Computed values

Within LDA on r2SCAN+rVV10 geometries, a free-standing (101) slab of polar orthorhombic (Pca21) HfO₂ with 8 cation layers (polar axis c, with 1 × (O added as a peroxide) on each face per 36 Å² cell) (remark: not checked against measurements; includes the effect of the field from its faces' net charge; it may have no barrier to the lower form; only metastable) is found to have a surface excess energy per unit area relative to the parent crystal and gaseous O₂ at 0 K, averaged over both sides of 1.992 J/m^2, an E_form from bulk monoclinic P21/c and free molecular O₂ at 0 K of 614.1 meV per cation and an E_ads per O bound as peroxide (vs. bare film + O₂, negative if favorable) of -0.487 eV. Within LDA on r2SCAN+rVV10 geometries, a free-standing (001) slab of polar orthorhombic (Pca21) Hf₀.₅Zr₀.₅O₂ with 6 cation layers (polar axis c, Hf and Zr in alternate planes, with 2 × (F⁻ added on the positive face and O replaced by F on the negative face) per 26 Å² cell, faces named by its polarization as cut) (remark: not checked against measurements; the film left that phase as it relaxed, and what it became depends on the search) is found to have a slab excess energy over the bulk crystal and isolated HF and H₂O at 0 K, divided by the combined area of both faces of -0.111 J/m^2, a formation energy relative to bulk monoclinic P21/c and gas-phase HF and H₂O at 0 K of 13.4 meV per cation and an electron potential energy in vacuum outside the positive polar surface minus that outside the negative one of 0.01 eV. Within HSE06 on r2SCAN+rVV10 geometries, a free-standing (011) slab of polar orthorhombic (Pca21) ZrO₂ with 8 cation layers (polar axis c, at +1.5% biaxial strain, bare, faces named by its polarization as cut) (remark: not checked against measurements; the film left that phase as it relaxed, and what it became depends on the search) is found to have a surface excess energy per unit area, averaged over both sides and referenced to the equally strained crystal of 1.176 J/m^2, a ΔE vs. unstrained bulk m-phase (P21/c) of 438.5 meV per cation and an electron potential energy in vacuum outside the positive polar surface minus that outside the negative one of 0.01 eV.